Computed values

We ran DFT-HSE06 on Hf on Si's site in 4H-SiC [P63mc] (in its lowest form at each charge) (remark: not checked against measurements) and found that its P_min (q = 0), lowest principal value of the elastic dipole tensor Pij (P > 0 for expansion) is 10.9 eV, its second-largest principal component of the elastic dipole tensor for charge state 0 (positive if the defect expands the lattice) is 16.7 eV and its P1 in the 0 charge state (elastic dipole principal values ordered P1 ≥ P2 ≥ P3, positive for dilatation of the crystal) is 16.7 eV.

When the H-N pair (H(i)–N(O)) in bixbyite indium(III) oxide [#206] (global-minimum configuration found for each charge state) is calculated with DFT-r2SCAN (remark: the pair may not be bound; the supercell may bias an open shell's anisotropy; not checked against measurements), the lowest eigenvalue of the elastic dipole tensor in charge state +3, with the Fermi level at the VBM (positive for lattice expansion) is 9.6 eV, the intermediate principal component of the defect elastic dipole in charge state +3, Fermi energy at the valence-band maximum, positive for a defect that expands the host is 14.8 eV and the elastic dipole tensor, max. principal value (q = +3, EF at VBM, > 0 for expansion) is 18.2 eV.

When Cu on Hf's site in HfSiO4 [I41/amd] (in its lowest form at each charge) is calculated with DFT-HSE06 (remark: not checked against measurements), the lowest eigenvalue of the elastic dipole tensor in charge state -3, with the Fermi level at the VBM (positive for lattice expansion) is 13.4 eV, the intermediate principal component of the defect elastic dipole in charge state -3, Fermi energy at the valence-band maximum, positive for a defect that expands the host is 13.4 eV and the elastic dipole tensor, max. principal value (q = -3, EF at VBM, > 0 for expansion) is 21.3 eV.

We ran RPBE on the vacancy-As pair (Vac(Si)–As(Si)) in C54-titanium disilicide (at the energy minimum of the migration path) (remark: a rival form or path lies close; not checked against measurements) and found that its lowest principal value of the force dipole tensor (positive when it dilates the crystal) is -0.7 eV, its intermediate principal elastic dipole component (sign convention: positive = expansive) is 0.9 eV and its largest eigenvalue of the defect force-dipole tensor (positive when the defect expands the lattice) is 2.9 eV.

When the N-F pair (N(O)–F(O)) in HZO [#7] (ordered alloy, lowest-energy configuration for each charge state) is calculated with DD-r²SCAN (remark: not checked against measurements), the P_min (q = 0), lowest principal value of the elastic dipole tensor Pij (P > 0 for expansion) is -1.7 eV, the second-largest principal component of the elastic dipole tensor for charge state 0 (positive if the defect expands the lattice) is 4.9 eV and the P1 in the 0 charge state (elastic dipole principal values ordered P1 ≥ P2 ≥ P3, positive for dilatation of the crystal) is 6.5 eV.

When the Li-B pair (Li(Al)–B(Al)) in wurtzite aluminum nitride (global-minimum configuration found for each charge state) is calculated with DFT-HSE06 (remark: not checked against measurements), the lowest eigenvalue of the elastic dipole tensor in charge state -2, with the Fermi level at the VBM (positive for lattice expansion) is -21.7 eV, the intermediate principal component of the defect elastic dipole in charge state -2, Fermi energy at the valence-band maximum, positive for a defect that expands the host is -2.0 eV and the elastic dipole tensor, max. principal value (q = -2, EF at VBM, > 0 for expansion) is 2.1 eV.

When P on Ge's site next to interstitial O in zinc-blende SiGe [F-43m] (an ordered alloy, in its lowest form at each charge) is calculated with DD-r²SCAN (remark: not checked against measurements), the lowest eigenvalue of the elastic dipole tensor in charge state +1, with the Fermi level at the VBM (positive for lattice expansion) is -0.5 eV, the intermediate principal component of the defect elastic dipole in charge state +1, Fermi energy at the valence-band maximum, positive for a defect that expands the host is -0.5 eV and the elastic dipole tensor, max. principal value (q = +1, EF at VBM, > 0 for expansion) is 12.7 eV.

When interstitial P in wurtzite BeO [P63mc] (in the lowest form on its migration path) is calculated with DFT-HSE06 (remark: a rival form or path lies close; not checked against measurements), the lowest eigenvalue of the elastic dipole tensor in charge state -1, with the Fermi level at the VBM (positive for lattice expansion) is 23.9 eV, the intermediate principal component of the defect elastic dipole in charge state -1, Fermi energy at the valence-band maximum, positive for a defect that expands the host is 41.3 eV and the elastic dipole tensor, max. principal value (q = -1, EF at VBM, > 0 for expansion) is 41.4 eV.

When Ag on Al's site in α-Al2O3 [R-3c] (in its lowest form at each charge) is calculated with DFT-r2SCAN (remark: the supercell may bias an open shell's anisotropy; not checked against measurements), the lowest eigenvalue of the elastic dipole tensor in charge state -1, with the Fermi level at the VBM (positive for lattice expansion) is 10.7 eV, the intermediate principal component of the defect elastic dipole in charge state -1, Fermi energy at the valence-band maximum, positive for a defect that expands the host is 21.3 eV and the elastic dipole tensor, max. principal value (q = -1, EF at VBM, > 0 for expansion) is 25.5 eV.

When Mg substituting for Al in rhombohedral LAO [#167] (global-minimum configuration found for each charge state) is calculated with DFT-HSE06 (remark: rough, as the host's stress is far from linear; the supercell may bias an open shell's anisotropy; not checked against measurements), the P_min (q = 0), lowest principal value of the elastic dipole tensor Pij (P > 0 for expansion) is 3.2 eV, the second-largest principal component of the elastic dipole tensor for charge state 0 (positive if the defect expands the lattice) is 12.0 eV and the P1 in the 0 charge state (elastic dipole principal values ordered P1 ≥ P2 ≥ P3, positive for dilatation of the crystal) is 13.8 eV.

We ran DFT-HSE06 on interstitial Au in beta-Si3N4 [P63/m] (in its lowest form at each charge) (remark: the supercell may bias an open shell's anisotropy; not checked against measurements) and found that its P_min (q = 0), lowest principal value of the elastic dipole tensor Pij (P > 0 for expansion) is 4.7 eV, its second-largest principal component of the elastic dipole tensor for charge state 0 (positive if the defect expands the lattice) is 10.0 eV and its P1 in the 0 charge state (elastic dipole principal values ordered P1 ≥ P2 ≥ P3, positive for dilatation of the crystal) is 10.0 eV.

We ran DFT-r2SCAN on the vacancy-B pair (Vac(In)–B(In)) in cubic indium(III) phosphide [#216] (at the energy minimum of the migration path) (remark: this method missed its lab check) and found that its lowest eigenvalue of the elastic dipole tensor in charge state -3, with the Fermi level at the VBM (positive for lattice expansion) is -24.9 eV, its intermediate principal component of the defect elastic dipole in charge state -3, Fermi energy at the valence-band maximum, positive for a defect that expands the host is -23.8 eV and its elastic dipole tensor, max. principal value (q = -3, EF at VBM, > 0 for expansion) is -20.2 eV.

We ran RPBE on In substituting for Si in α-molybdenum disilicide [#139] (remark: not checked against measurements) and found that its lowest principal value of the force dipole tensor (positive when it dilates the crystal) is 9.2 eV, its intermediate principal elastic dipole component (sign convention: positive = expansive) is 9.2 eV and its largest eigenvalue of the defect force-dipole tensor (positive when the defect expands the lattice) is 18.4 eV.

We ran DFT-HSE06 on interstitial Na in A-lanthana (at the energy minimum of the migration path) (remark: not checked against measurements) and found that its lowest eigenvalue of the elastic dipole tensor in charge state +1, with the Fermi level at the VBM (positive for lattice expansion) is 4.2 eV, its intermediate principal component of the defect elastic dipole in charge state +1, Fermi energy at the valence-band maximum, positive for a defect that expands the host is 4.2 eV and its elastic dipole tensor, max. principal value (q = +1, EF at VBM, > 0 for expansion) is 5.5 eV.

When interstitial In in baddeleyite-type hafnia (at the energy minimum of the migration path) is calculated with DFT-HSE06 (remark: a rival form or path lies close; not checked against measurements), the lowest eigenvalue of the elastic dipole tensor in charge state +3, with the Fermi level at the VBM (positive for lattice expansion) is 7.1 eV, the intermediate principal component of the defect elastic dipole in charge state +3, Fermi energy at the valence-band maximum, positive for a defect that expands the host is 23.0 eV and the elastic dipole tensor, max. principal value (q = +3, EF at VBM, > 0 for expansion) is 29.7 eV.

We ran DFT-r2SCAN on interstitial Au in monoclinic zirconium dioxide (at the energy minimum of the migration path) (remark: a rival form or path lies close; not checked against measurements) and found that its lowest eigenvalue of the elastic dipole tensor in charge state +3, with the Fermi level at the VBM (positive for lattice expansion) is 9.5 eV, its intermediate principal component of the defect elastic dipole in charge state +3, Fermi energy at the valence-band maximum, positive for a defect that expands the host is 18.6 eV and its elastic dipole tensor, max. principal value (q = +3, EF at VBM, > 0 for expansion) is 22.5 eV.

When Sc at a substitutional site in diamond cubic silicon (global-minimum configuration found for each charge state) is calculated with DFT-r2SCAN, the lowest eigenvalue of the elastic dipole tensor in charge state +1, with the Fermi level at the VBM (positive for lattice expansion) is -10.3 eV, the intermediate principal component of the defect elastic dipole in charge state +1, Fermi energy at the valence-band maximum, positive for a defect that expands the host is 9.8 eV and the elastic dipole tensor, max. principal value (q = +1, EF at VBM, > 0 for expansion) is 9.8 eV.

We ran DD-r²SCAN on As on Ga's site next to interstitial H in zinc-blende GaAs [F-43m] (in its lowest form at each charge) and found that its lowest eigenvalue of the elastic dipole tensor in charge state +1, with the Fermi level at the VBM (positive for lattice expansion) is 3.2 eV, its intermediate principal component of the defect elastic dipole in charge state +1, Fermi energy at the valence-band maximum, positive for a defect that expands the host is 3.2 eV and its elastic dipole tensor, max. principal value (q = +1, EF at VBM, > 0 for expansion) is 11.0 eV.

We ran DFT-r2SCAN on a vacancy of O next to interstitial H in α-quartz SiO2 [P3221] (in its lowest form at each charge) (remark: not checked against measurements) and found that its lowest eigenvalue of the elastic dipole tensor in charge state +1, with the Fermi level at the VBM (positive for lattice expansion) is -4.8 eV, its intermediate principal component of the defect elastic dipole in charge state +1, Fermi energy at the valence-band maximum, positive for a defect that expands the host is -1.5 eV and its elastic dipole tensor, max. principal value (q = +1, EF at VBM, > 0 for expansion) is 2.7 eV.

When the vacancy-As pair (Vac(Ga)–As(N)) in wurtzite gallium(III) nitride [#186] (global-minimum configuration found for each charge state) is calculated with DD-r²SCAN (remark: not checked against measurements), the lowest eigenvalue of the elastic dipole tensor in charge state -3, with the Fermi level at the VBM (positive for lattice expansion) is 13.1 eV, the intermediate principal component of the defect elastic dipole in charge state -3, Fermi energy at the valence-band maximum, positive for a defect that expands the host is 16.7 eV and the elastic dipole tensor, max. principal value (q = -3, EF at VBM, > 0 for expansion) is 25.3 eV.

We ran DFT-r2SCAN on interstitial O in CaF2-type nickel disilicide (at the energy minimum of the migration path) (remark: not checked against measurements) and found that its lowest principal value of the force dipole tensor (positive when it dilates the crystal) is 3.2 eV, its intermediate principal elastic dipole component (sign convention: positive = expansive) is 9.2 eV and its largest eigenvalue of the defect force-dipole tensor (positive when the defect expands the lattice) is 23.0 eV.

We ran DFT-HSE06 on W on In's site in InGaZnO4 [P2/m] (with its cations ordered, in its lowest form at each charge) (remark: the supercell may bias an open shell's anisotropy; not checked against measurements) and found that its lowest eigenvalue of the elastic dipole tensor in charge state +1, with the Fermi level at the VBM (positive for lattice expansion) is -5.7 eV, its intermediate principal component of the defect elastic dipole in charge state +1, Fermi energy at the valence-band maximum, positive for a defect that expands the host is -1.6 eV and its elastic dipole tensor, max. principal value (q = +1, EF at VBM, > 0 for expansion) is 2.4 eV.

We ran DFT-PBEsol on interstitial Mn in rutile GeO2 [P42/mnm] (in the lowest form on its migration path) (remark: the supercell may bias an open shell's anisotropy; not checked against measurements) and found that its lowest eigenvalue of the elastic dipole tensor in charge state +3, with the Fermi level at the VBM (positive for lattice expansion) is 14.1 eV, its intermediate principal component of the defect elastic dipole in charge state +3, Fermi energy at the valence-band maximum, positive for a defect that expands the host is 24.3 eV and its elastic dipole tensor, max. principal value (q = +3, EF at VBM, > 0 for expansion) is 34.1 eV.

We ran DFT-HSE06 on interstitial Mn in beta-Ga2O3 [C2/m] (in the lowest form on its migration path) (remark: a rival form or path lies close; the supercell may bias an open shell's anisotropy; not checked against measurements) and found that its lowest eigenvalue of the elastic dipole tensor in charge state +2, with the Fermi level at the VBM (positive for lattice expansion) is 12.1 eV, its intermediate principal component of the defect elastic dipole in charge state +2, Fermi energy at the valence-band maximum, positive for a defect that expands the host is 19.7 eV and its elastic dipole tensor, max. principal value (q = +2, EF at VBM, > 0 for expansion) is 27.7 eV.